Calculated properties

- A-type La₂O₃, zirconium–fluorine complex (ZrLa–FO), charge +1, spin 1/2, on the O site with 6 La at a mean 2.73 Å, about C1 symmetry, nucleus: La with 6 O at 2.32 to 2.66 Å and 1 F at 2.76 Å, 4.08 Å from the atom with the most spin: DFT-HSE06 (remark: hardly checked against measurements for such a metal; the isotropic part lacks core polarization) smallest-magnitude principal value of the ¹³⁹La hyperfine tensor 11.6 MHz, intermediate-magnitude principal value of the ¹³⁹La hyperfine tensor 11.8 MHz, eigenvalue of the ¹³⁹La hyperfine interaction tensor with the largest absolute value 14.2 MHz